Simulation summary

Ti₅AuN₂ (No. 65) by r²SCAN -> formation energy from the elements -1.25 eV atom⁻¹
ordered LiC$_6$I$_{0.5}$Cl$_{0.5}$ (P3) by r²SCAN -> formation energy from the elements -0.41 eV atom⁻¹